Computed values

compound	space group	theory	result
CaMgGa3	I-4m2	HSE12	C33 137.1 GPa; C44 45.02 GPa; isotropic Poisson ratio (VRH) 0.185; longitudinal wave speed cL in a polycrystal 5.079 km s⁻¹; polycrystalline transverse sound velocity 3.159 km s⁻¹; ΘD (elastic) 376.1 K
LaPdGa2Si	I4mm	DFT-PBEsol	C33 148.1 GPa; C44 59.26 GPa; isotropic Poisson ratio (VRH) 0.296; longitudinal wave speed cL in a polycrystal 4.714 km s⁻¹; polycrystalline transverse sound velocity 2.535 km s⁻¹; ΘD (elastic) 316.1 K
MgLu2SnO6	R-3	DFT-PBEsol	C33 164.5 GPa; C44 59.83 GPa; isotropic Poisson ratio (VRH) 0.267; longitudinal wave speed cL in a polycrystal 5.130 km s⁻¹; polycrystalline transverse sound velocity 2.894 km s⁻¹; ΘD (elastic) 413.4 K
Mg4RhAu	P4/mmm	DFT-PBEsol	C33 67.58 GPa; C44 64.51 GPa; direction-averaged Drude plasma frequency 5.418 eV; Drude plasma frequency for light polarized in the basal plane 5.525 eV; c-axis unscreened plasma energy 5.196 eV; ⟨ρλ⟩ (orientational average) 15.54 10⁻¹⁶ Ω m²
Hf2V3Co	R-3m	DFT-HSE06	C33 268.3 GPa; C44 91.08 GPa; isotropic Poisson ratio (VRH) 0.324; longitudinal wave speed cL in a polycrystal 5.216 km s⁻¹; polycrystalline transverse sound velocity 2.660 km s⁻¹; ΘD (elastic) 356.9 K
NaCaLaH6	P3	DFT-PBEsol	C33 116.2 GPa; C44 35.83 GPa; isotropic Poisson ratio (VRH) 0.218; longitudinal wave speed cL in a polycrystal 5.093 km s⁻¹; polycrystalline transverse sound velocity 3.059 km s⁻¹; ΘD (elastic) 437.2 K
BaCaPt2N2	P-4m2	DFT-PBEsol	C33 123.1 GPa; C44 34.38 GPa; direction-averaged Drude plasma frequency 4.418 eV; Drude plasma frequency for light polarized in the basal plane 5.389 eV; ⟨ρλ⟩ (orientational average) 17.71 10⁻¹⁶ Ω m²; basal-plane ρλ 11.94 10⁻¹⁶ Ω m²
BaSrCa2Cu	P4/mmm	DFT-PBEsol	C33 37.87 GPa; C44 9.72 GPa; direction-averaged Drude plasma frequency 2.628 eV; Drude plasma frequency for light polarized in the basal plane 2.675 eV; c-axis unscreened plasma energy 2.532 eV; ⟨ρλ⟩ (orientational average) 26.59 10⁻¹⁶ Ω m²
Sr2LaTaO6	R-3	DFT-PBEsol	C33 183.9 GPa; C44 39.96 GPa; isotropic Poisson ratio (VRH) 0.330; longitudinal wave speed cL in a polycrystal 5.425 km s⁻¹; polycrystalline transverse sound velocity 2.731 km s⁻¹; ΘD (elastic) 369.6 K
KCdTlCl6	P312	DFT-PBEsol	C33 13.50 GPa; C44 6.32 GPa; isotropic Poisson ratio (VRH) 0.328; longitudinal wave speed cL in a polycrystal 2.594 km s⁻¹; polycrystalline transverse sound velocity 1.311 km s⁻¹; ΘD (elastic) 141.0 K
TiCo3Zn2	P4/mmm	DFT-PBEsol	C33 276.4 GPa; C44 106.8 GPa; isotropic Poisson ratio (VRH) 0.303; longitudinal wave speed cL in a polycrystal 6.049 km s⁻¹; polycrystalline transverse sound velocity 3.217 km s⁻¹; ΘD (elastic) 472.0 K
SrAg4P2	R-3m	DFT-HSE06	C33 99.32 GPa; C44 23.92 GPa; isotropic Poisson ratio (VRH) 0.329; longitudinal wave speed cL in a polycrystal 3.880 km s⁻¹; polycrystalline transverse sound velocity 1.960 km s⁻¹; ΘD (elastic) 241.0 K
Hf2MoC3	P-3m1	DFT-PBEsol	C33 529.0 GPa; C44 228.8 GPa; direction-averaged Drude plasma frequency 3.095 eV; Drude plasma frequency for light polarized in the basal plane 3.051 eV; c-axis unscreened plasma energy 3.179 eV; ⟨ρλ⟩ (orientational average) 23.48 10⁻¹⁶ Ω m²
La2Pt	I4/mcm	HSEsol	C33 69.12 GPa; C44 11.27 GPa; isotropic Poisson ratio (VRH) 0.381; longitudinal wave speed cL in a polycrystal 2.974 km s⁻¹; polycrystalline transverse sound velocity 1.305 km s⁻¹; ΘD (elastic) 143.3 K
Ca2PtRh3	R-3m	DFT-PBEsol	C33 258.3 GPa; C44 68.34 GPa; direction-averaged Drude plasma frequency 4.549 eV; Drude plasma frequency for light polarized in the basal plane 4.539 eV; c-axis unscreened plasma energy 4.568 eV; ⟨ρλ⟩ (orientational average) 11.89 10⁻¹⁶ Ω m²
TaTiC	P31m	DFT-PBEsol	C33 368.8 GPa; C44 101.8 GPa; isotropic Poisson ratio (VRH) 0.308; longitudinal wave speed cL in a polycrystal 6.033 km s⁻¹; polycrystalline transverse sound velocity 3.178 km s⁻¹; ΘD (elastic) 448.3 K